Simulation summary

hcp-Ru STGB (11-24)[1-100] with Ti solute (one solute atom per 0.65 nm²) was studied in r²SCAN (remark: not checked against measurements; the host has moments that may be an artifact), where its solute segregation energy at the fracture surface, lowest-energy site of both surfaces, relative to a substitutional site in bulk Ru (negative means attraction to the surface) equals -0.83 eV.